DFT (r2SCAN) gives a (001)-oriented LaAuZn2 surface (Cmcm, #63) (6.8 Å slab) a surface energy of 1.05 J m⁻².
DFT (PBEsol) predicts that a (110)-oriented chalcopyrite zinc germanium dinitride surface (9.6 Å slab) has a surface energy of 1.87 J m⁻².
DFT (PBEsol) gives a (010)-oriented HfNbCoSi2 surface (C2/m, #12) (7.6 Å slab) a surface energy of 2.71 J m⁻².
MS-B86bl predicts that a (101)-oriented L10 VRh surface (10.8 Å slab) (remark: doubtful: the cells may differ in a second way, such as a distortion that only some of them made, so their differences needn't come from the stated change) has a surface energy of 2.36 J m⁻².
hybrid DFT (HSE06) gives the (100) facet of sodium iodate (NaIO3) (Pnma, #62) (12.8 Å slab) a surface energy of 0.28 J m⁻².
r2SCAN+D3(BJ) predicts that a (001)-oriented T-yttrium orthoniobate surface (5.4 Å slab) has a surface energy of 1.16 J m⁻².
DFT (PBEsol) gives the (001) facet of scandium monogermanide (ScGe) (I41/amd, #141) (10.0 Å slab) a surface energy of 1.14 J m⁻².
DFT-LDA predicts that the (010) surface of MoAs2 (C2/m) (4.9 Å film) (remark: doubtful: it includes the strain energy of another functional's geometry) has a surface energy of 1.79 J m⁻².
DFT (r2SCAN) predicts that a (10-10)-oriented PdZn5 surface (P-62m, #189) (12.2 Å slab) has a surface energy of 0.99 J m⁻².
DFT (PBEsol) predicts that a (11-20)-oriented In2AuCoSb2 surface (R-3m, #166) (8.9 Å slab) has a surface energy of 0.79 J m⁻².
WC predicts that a (100)-oriented tetragonal CsAgCl2 surface (12.4 Å slab) (remark: doubtful: it includes the strain energy of another functional's geometry) has a surface energy of 0.19 J m⁻².
DFT (r2SCAN) predicts that the (010) surface of LaYO4 (Cm) (7.9 Å film) has a surface energy of 1.12 J m⁻².